HfSrSb₂ [R3̄m, rhombohedral], neutral vacant hafnium site, cell size N_atoms = 28; r²SCAN; average outward movement of the atoms coordinating the defect site: 0.009 Å; largest atomic shift in the host crystal: 0.094 Å
PdPtSe₃S [P2₁, monoclinic], neutral vacant sulfur site, cell size N_atoms = 24; rev-vdW-DF2; average outward movement of the atoms coordinating the defect site: -0.030 Å; largest atomic shift in the host crystal: 0.420 Å